amorphous SiO2 with 4.1 OH per 100 Å² of surface, bis(cyclopentadienyl)cobalt adsorbed on a full inhibitor layer of (dimethylamino)trimethylsilane (bound by SiMe3(NMe2) + H* → SiC3H9* + C2H7N; 2.8 per nm²), surface cell area 1.45 nm² by transition-state theory on optB88-vdW//r²SCAN+rVV10 (remark: not checked against measurements; one patch of a glass that a learned potential made; the slab has a lower form; with estimated vibrations) -> Arrhenius E_a for molecular desorption at 250 °C 0.60 eV, log10 of the rate constant for non-dissociative desorption in s⁻¹ at 150 °C 9.0, log10 of the rate constant for non-dissociative desorption in s⁻¹ at 250 °C 10.4, log10 of the rate constant for non-dissociative desorption in s⁻¹ at 350 °C 11.3
clean C54-TiSi2(001), MoO2Cl2 adsorbed on a full inhibitor layer of 3-hexyne (bound by hexyne → C6H9* + H*; 2.6 per nm²), surface cell area 1.57 nm² by transition-state theory on rev-vdW-DF2//r²SCAN+rVV10 (remark: not checked against measurements; the slab has a lower form; with estimated vibrations) -> Arrhenius E_a for molecular desorption at 400 °C 2.72 eV, log10 of the rate constant for non-dissociative desorption in s⁻¹ at 250 °C -7.0, log10 of the rate constant for non-dissociative desorption in s⁻¹ at 400 °C -1.2, log10 of the rate constant for non-dissociative desorption in s⁻¹ at 550 °C 2.5
clean (110) facet of W, 1-hexyne adsorbed, surface cell area 1.13 nm² by transition-state theory on optB88-vdW//r²SCAN+rVV10 (remark: not checked against measurements) -> Arrhenius E_a for molecular desorption at 250 °C 4.42 eV, log10 of the rate constant for non-dissociative desorption in s⁻¹ at 150 °C -33.3, log10 of the rate constant for non-dissociative desorption in s⁻¹ at 250 °C -23.2, log10 of the rate constant for non-dissociative desorption in s⁻¹ at 350 °C -16.4, log10 of the rate constant for non-dissociative desorption in s⁻¹ at 450 °C -11.5
clean (111) facet of Cu, tetrakis(dimethylamido)hafnium adsorbed on a full inhibitor layer of butyl(dimethylamino)dimethylsilane (bound by SiMe2(nBu)(NMe2) → SiC8H20N* + ½ H2; 1.3 per nm²), surface cell area 1.48 nm² by transition-state theory on r²SCAN+rVV10 (remark: not checked against measurements; with estimated vibrations) -> Arrhenius E_a for molecular desorption at 250 °C 0.77 eV, log10(ν_des / s⁻¹) for desorption of the intact molecule at 250 °C 19.1, log10 of the rate constant for non-dissociative desorption in s⁻¹ at 150 °C 9.9, log10 of the rate constant for non-dissociative desorption in s⁻¹ at 250 °C 11.7, log10 of the rate constant for non-dissociative desorption in s⁻¹ at 350 °C 12.8
amorphous HfO2 with 6.7 OH per 100 Å² of surface, pyrrole adsorbed, surface cell area 1.19 nm² by transition-state theory on optB88-vdW//r²SCAN+rVV10 (remark: not checked against measurements; one patch of a glass that a learned potential made) -> Arrhenius E_a for molecular desorption at 250 °C 0.77 eV, log10 of the rate constant for non-dissociative desorption in s⁻¹ at 150 °C 7.4, log10 of the rate constant for non-dissociative desorption in s⁻¹ at 250 °C 9.2, log10 of the rate constant for non-dissociative desorption in s⁻¹ at 350 °C 10.4, log10 of the rate constant for non-dissociative desorption in s⁻¹ at 450 °C 11.2
native oxide of molybdenum, modeled as amorphous MoO3 with 4.1 OH per nm², (cyclopentadienyl)trimethoxohafnium adsorbed, surface cell area 1.46 nm² by transition-state theory on HSE06-D3(BJ)//r²SCAN+rVV10 (remark: not checked against measurements; includes a rearrangement of the surface; one patch of a glass that a learned potential made) -> Arrhenius E_a for molecular desorption at 250 °C 1.44 eV, log10 of the rate constant for non-dissociative desorption in s⁻¹ at 150 °C 5.3, log10 of the rate constant for non-dissociative desorption in s⁻¹ at 250 °C 8.6, log10 of the rate constant for non-dissociative desorption in s⁻¹ at 350 °C 10.8, log10 of the rate constant for non-dissociative desorption in s⁻¹ at 450 °C 12.4
pristine (100) surface of TiN, MoO2Cl2 adsorbed on a full inhibitor layer of ethanol (bound by EtOH → C2H5O* + ½ H2; 6.7 per nm²), less one molecule per cell,, surface cell area 1.78 nm² by transition-state theory on optB88-vdW//r²SCAN+rVV10 (remark: not checked against measurements; with estimated vibrations) -> Arrhenius E_a for molecular desorption at 400 °C 3.57 eV, log10 of the rate constant for non-dissociative desorption in s⁻¹ at 250 °C -15.3, log10 of the rate constant for non-dissociative desorption in s⁻¹ at 400 °C -7.6, log10 of the rate constant for non-dissociative desorption in s⁻¹ at 550 °C -2.8
hydroxylated m-ZrO2(-111) with 4.5 bridging OH/nm², dicarbonyl(cyclopentadienyl)(ethyl)ruthenium adsorbed, surface cell area 1.33 nm² by transition-state theory on HSE06-D3(BJ)//r²SCAN+rVV10 (remark: not checked against measurements) -> Arrhenius E_a for molecular desorption at 250 °C 0.93 eV, log10 of the rate constant for non-dissociative desorption in s⁻¹ at 150 °C 7.5, log10 of the rate constant for non-dissociative desorption in s⁻¹ at 250 °C 9.7, log10 of the rate constant for non-dissociative desorption in s⁻¹ at 350 °C 11.1, log10 of the rate constant for non-dissociative desorption in s⁻¹ at 450 °C 12.1
amorphous TiO2 with 4.1 OH per nm², TiCl4 adsorbed on a full inhibitor layer of aniline (bound by aniline + OH* → C6H6N* + H2O; 2.7 per nm²), 1.46 nm² cell by transition-state theory on HSE06-D3(BJ)//r²SCAN+rVV10 (remark: not checked against measurements; one patch of a glass that a learned potential made; with estimated vibrations) -> Arrhenius E_a for molecular desorption at 250 °C 2.20 eV, log10 of the rate constant for non-dissociative desorption in s⁻¹ at 150 °C -9.9, log10 of the rate constant for non-dissociative desorption in s⁻¹ at 250 °C -4.9, log10 of the rate constant for non-dissociative desorption in s⁻¹ at 350 °C -1.5
amorphous Al2O3 with 7.2 OH per 100 Å² of surface, MoCl5 adsorbed on a full inhibitor layer of (dimethylamino)trimethylsilane (bound by SiMe3(NMe2) + H* → SiC3H9* + C2H7N; 2.7 per nm²), surface cell area 1.11 nm² by transition-state theory on HSE06-D3(BJ)//r²SCAN+rVV10 (remark: not checked against measurements; one patch of a glass that a learned potential made; the slab has a lower form; with estimated vibrations) -> Arrhenius E_a for molecular desorption at 400 °C 0.69 eV, log10 of the rate constant for non-dissociative desorption in s⁻¹ at 250 °C 9.9, log10 of the rate constant for non-dissociative desorption in s⁻¹ at 400 °C 11.4, log10 of the rate constant for non-dissociative desorption in s⁻¹ at 550 °C 12.3
amorphous Si3N4 with F and NH surface densities of 4.3 and 4.3 nm⁻², respectively, HfCl4 adsorbed, surface cell area 1.16 nm² by transition-state theory on optB88-vdW//r²SCAN+rVV10 (remark: not checked against measurements; one patch of a glass that a learned potential made; the slab has a lower form) -> Arrhenius E_a for molecular desorption at 250 °C 0.87 eV, log10 of the rate constant for non-dissociative desorption in s⁻¹ at 150 °C 6.4, log10 of the rate constant for non-dissociative desorption in s⁻¹ at 250 °C 8.4, log10 of the rate constant for non-dissociative desorption in s⁻¹ at 350 °C 9.8, log10 of the rate constant for non-dissociative desorption in s⁻¹ at 450 °C 10.7
Co native oxide surface model: wurtzite CoO(0001), 5.7 OH/nm², all bridging, MoCl5 adsorbed on a full inhibitor layer of acetylacetone (enol) (bound by Hacac + OH* → C5H7O2* + H2O; 2.8 per nm²), less one molecule per cell,, surface cell area 1.40 nm² by transition-state theory on rev-vdW-DF2//r²SCAN+rVV10 (remark: not checked against measurements; a surface atom is drawn up, over an unknown barrier; its electronic state is in doubt; this method nearly closes the oxide's gap; with estimated vibrations) -> Arrhenius E_a for molecular desorption at 400 °C 3.98 eV, log10 of the rate constant for non-dissociative desorption in s⁻¹ at 250 °C -20.7, log10 of the rate constant for non-dissociative desorption in s⁻¹ at 400 °C -12.1, log10 of the rate constant for non-dissociative desorption in s⁻¹ at 550 °C -6.7
clean (0001) facet of Ru, pivalic acid adsorbed, surface cell area 1.01 nm² by transition-state theory on rev-vdW-DF2//r²SCAN+rVV10 (remark: this method missed its lab check on desorption) -> Arrhenius E_a for molecular desorption at 250 °C 0.99 eV, log10 of the rate constant for non-dissociative desorption in s⁻¹ at 150 °C 5.6, log10 of the rate constant for non-dissociative desorption in s⁻¹ at 250 °C 7.9, log10 of the rate constant for non-dissociative desorption in s⁻¹ at 350 °C 9.4, log10 of the rate constant for non-dissociative desorption in s⁻¹ at 450 °C 10.5
clean (110) facet of Mo, MoCl5 adsorbed on a full inhibitor layer of hexanethiol (bound by HexSH → C6H13* + S* + ½ H2; 2.6 per nm²), less one molecule per cell,, surface cell area 1.54 nm² by transition-state theory on optB88-vdW//r²SCAN+rVV10 (remark: not checked against measurements; its electronic state is in doubt; with estimated vibrations) -> Arrhenius E_a for molecular desorption at 400 °C 5.76 eV, log10 of the rate constant for non-dissociative desorption in s⁻¹ at 250 °C -37.4, log10 of the rate constant for non-dissociative desorption in s⁻¹ at 400 °C -25.0, log10 of the rate constant for non-dissociative desorption in s⁻¹ at 550 °C -17.2
amorphous Ta2O5 with 4.7 OH per nm², (ethylcyclopentadienyl)(pyrrolyl)ruthenium adsorbed, 1.27 nm² cell by transition-state theory on rev-vdW-DF2//r²SCAN+rVV10 (remark: not checked against measurements; one patch of a glass that a learned potential made; the slab has a lower form) -> Arrhenius E_a for molecular desorption at 250 °C 1.64 eV, log10 of the rate constant for non-dissociative desorption in s⁻¹ at 150 °C -0.9, log10 of the rate constant for non-dissociative desorption in s⁻¹ at 250 °C 2.9, log10 of the rate constant for non-dissociative desorption in s⁻¹ at 350 °C 5.4, log10 of the rate constant for non-dissociative desorption in s⁻¹ at 450 °C 7.2
clean (0001) facet of Co, HfCl4 adsorbed on a full inhibitor layer of acetylacetone (enol) (bound by Hacac → C5H7O2* + ½ H2; 2.7 per nm²), less one molecule per cell,, surface cell area 1.47 nm² by transition-state theory on optB88-vdW//r²SCAN+rVV10 (remark: not checked against measurements; with estimated vibrations) -> Arrhenius E_a for molecular desorption at 250 °C 1.97 eV, log10 of the rate constant for non-dissociative desorption in s⁻¹ at 150 °C -5.9, log10 of the rate constant for non-dissociative desorption in s⁻¹ at 250 °C -1.4, log10 of the rate constant for non-dissociative desorption in s⁻¹ at 350 °C 1.6
Si(100) (2×1) reconstructed surface with every dimer atom capped by one H, MoO2Cl2 adsorbed on a full inhibitor layer of butylphosphonic acid (bound by BuPO3H2 + H* → PC4H10O3* + H2; 5.1 per nm²), less one molecule per cell,, surface cell area 1.18 nm² by transition-state theory on HSE06-D3(BJ)//r²SCAN+rVV10 (remark: not checked against measurements; with estimated vibrations) -> Arrhenius E_a for molecular desorption at 400 °C 0.86 eV, log10 of the rate constant for non-dissociative desorption in s⁻¹ at 250 °C 9.1, log10 of the rate constant for non-dissociative desorption in s⁻¹ at 400 °C 11.0, log10 of the rate constant for non-dissociative desorption in s⁻¹ at 550 °C 12.1